Calculated properties

crystal & symmetry & system & functional & result \\
\hline
Al3TaNi2 & Cmmm & - & OFR2 & volume per atom 13.5 Å³ per atom \\
CdAlSiN3 & P21 & -3% biaxial strain in the (100) plane & GLLB-SC & calculated direct band gap 4.260 eV \\
Bi3S3Se2 & I4/mmm & - & rVV10 & DOS within ~0.4 eV of EF 0.498 states/eV per atom \\
PtLa & P6_3/mmc & - & r²SCAN & DOS within ~0.2 eV of EF 0.544 states/eV per atom; average electron speed at the Fermi level 5.561 10⁵ m/s; ħω_p (directional average) 4.494 eV; intraband plasma energy for polarisation parallel to the basal plane 3.788 eV; intraband plasma energy for polarisation parallel to the c axis 5.646 eV; (ρλ)_avg over directions 15.39 10⁻¹⁶ Ω m² \\